Calculated properties

1. amorphous SiO2 with an areal fluorine density of 4.1 atoms/nm², etch step (*O)2SiF2 + CHF3(g) → (*O)SiF3 + *OCHF2 (CHF3 breaking the Si-O back bond), at the Si that starts bonded to F at 1.56, F at 1.58, O at 1.60 and O at 1.61 Å, whose 1.61 Å bond breaks, 1.45 nm² cell: rev-vdW-DF2//r2SCAN+rVV10 (remark: not checked against measurements; one patch of a glass that a learned potential made; one site of one small amorphous model; the surface is metastable, as it has a lower form) adsorption energy before reaction (negative if bound) -0.30 eV, reaction energy (from the separated reactants to the product) -0.11 eV
2. H-terminated In0.25Ga0.75N(000-1), reaction Mg(C5H5)2(g) + H* → MgC5H5* + C5H6(g) (exchange with a surface group; the molecule's C atom bonds to the surface group's H atom, and the rest of the molecule stays on the surface) at a surface N atom, H on three top atoms in four, 1.11 nm² cell: rev-vdW-DF2//r2SCAN+rVV10 (remark: not checked against measurements; one random arrangement of the alloy) adsorption energy before reaction (negative if bound) -1.01 eV, reaction energy (from the separated reactants to the separated products) 0.04 eV, reaction energy (from the separated reactants to the adsorbed products, before desorption) -0.40 eV, desorption energy of the gaseous product 0.44 eV
3. hydroxyl-covered α-Al2O3(0001) surface bearing 15.3 bridging OH groups nm⁻², reaction O-H* + WF6 → O-WF5* + HF (first ligand exchange), 1.37 nm² cell: r2SCAN+rVV10 (remark: not checked against measurements) adsorption energy before reaction (negative if bound) -0.89 eV, reaction energy (from the separated reactants to the separated products) -0.50 eV, reaction energy (from the separated reactants to the separated products, at the best site found) -0.55 eV, reaction energy (from the separated reactants to the adsorbed products, before desorption) -1.23 eV, desorption energy of the gaseous product 0.73 eV
4. bare (11-20) face of GaN, reaction N2H4(g) → N2H3* + H* (dissociative adsorption; N2H3 goes to the Ga atom and H to the N atom) at two bonded surface atoms (bare Ga and bare N), 1.14 nm² cell: r2SCAN+rVV10 (remark: not checked against measurements) adsorption energy before reaction (negative if bound) -2.15 eV, reaction energy (from the separated reactants to the product) -2.13 eV
5. Si(100)-(2×1):F with one F on each dimer atom, etch step (*Si)SiF3 + HF(g) → *SiH + SiF4(g) (HF breaking the last Si-Si back bond; once the site has reacted with 2 F2), 1.18 nm² cell: RPBE//r2SCAN+rVV10 (remark: not checked against measurements) adsorption energy before reaction (negative if bound) 0.14 eV, reaction energy (from the separated reactants to the separated products) -2.12 eV, reaction energy (from the separated reactants to the adsorbed products, before desorption) -1.89 eV, desorption energy of the gaseous product -0.23 eV
6. otherwise H-terminated 4H-SiC(000-1) with bilayer steps, reaction SiH3CH3(g) → SiH2CH3* + H* (dissociative adsorption; SiH2CH3 goes to the C atom and H to the Si atom) at an atom of a step's edge and the lower terrace's nearest (bare Si and bare C), 2.62 nm² cell: RPBE//r2SCAN+rVV10 (remark: not checked against measurements) adsorption energy before reaction (negative if bound) 0.06 eV, reaction energy (from the separated reactants to the product) -1.53 eV, reaction energy (from the separated reactants to the product, at the best site found) -2.62 eV
7. a-HfO2 surface, F surface density 6.7 nm⁻², etch step *HfF5 + HCl(g) → *HfF5-Cl + H (on 1 O) (HCl splitting its H-Cl bond), at a site where one Hf atom starts bonded to F at 1.89, F at 2.06, F at 2.09, F at 2.15, F at 2.16, O at 1.96 Å, 1.19 nm² cell: RPBE//r2SCAN+rVV10 (remark: not checked against measurements; one patch of a glass that a learned potential made; one site of one small amorphous model; the surface is metastable, as it has a lower form) adsorption energy before reaction (negative if bound) 0.12 eV, reaction energy (from the separated reactants to the product) 0.21 eV
8. β-Si3N4(0001) with Cl and NH coverages of 6.0 and 6.0 nm⁻², etch step (*N)2(*NH)SiCl + H2O(g) → (*N)2(*NH)Si(OH) + HCl(g) (H2O replacing Cl), 1.50 nm² cell: rev-vdW-DF2//r2SCAN+rVV10 (remark: not checked against measurements) adsorption energy before reaction (negative if bound) -0.15 eV, reaction energy (from the separated reactants to the separated products) -0.18 eV, reaction energy (from the separated reactants to the adsorbed products, before desorption) -0.47 eV, desorption energy of the gaseous product 0.29 eV
9. pristine monoclinic ZrO2(-111), etch step CF4(g) → CF3 (on 1 O) + F (on 1 Zr) (CF4 breaking its C-F bond), 1.33 nm² cell: ωB97M-V//r2SCAN+rVV10 (remark: not checked against measurements) adsorption energy before reaction (negative if bound) -0.38 eV, reaction energy (from the separated reactants to the product) -2.22 eV
10. (110)-oriented rutile TiO2 with a bare surface, etch step Cl2(g) → Cl (on 1 O) + Cl (on 1 Ti) (Cl2 breaking its Cl-Cl bond), 1.15 nm² cell: r2SCAN+rVV10 (remark: not checked against measurements; sensitive to the slab's thickness) adsorption energy before reaction (negative if bound) -0.58 eV, reaction energy (from the separated reactants to the product) -0.74 eV
11. Mo(110), with half a layer of O in threefold hollows (2×1), etch step *Mo + *OH + HBr(g) → *Mo-Br + H2O(g) (HBr turning OH into H2O; once the site has reacted with 1 HBr), 1.12 nm² cell: rev-vdW-DF2//r2SCAN+rVV10 (remark: not checked against measurements) adsorption energy before reaction (negative if bound) -0.32 eV, reaction energy (from the separated reactants to the separated products) -0.68 eV, reaction energy (from the separated reactants to the separated products, at the best site found) -0.83 eV
12. clean AlN(0001)-2×2 with Al adatoms, reaction SiH4(g) → SiH3* + H* (dissociative adsorption; SiH3 goes to the Al adatom and H to the Al rest atom) at an adatom and the nearest rest atom (bare Al and bare Al), 1.00 nm² cell: HSE06-D3(BJ)//r2SCAN+rVV10 (remark: not checked against measurements) adsorption energy before reaction (negative if bound) -0.74 eV